First-principles data

SnGe2SeTe2 in P3m1, neutral Ge-on-Se antisite defect, 24 atoms per supercell, pure elements as reference
functional: r2SCAN
remark: doubtful
E_f: 1.64 eV

Pb2SSe in R-3m, neutral Pb-site vacancy, 28 atoms per supercell, pure elements as reference
functional: PET-OMat-S (machine-learned potential)
E_f: 1.86 eV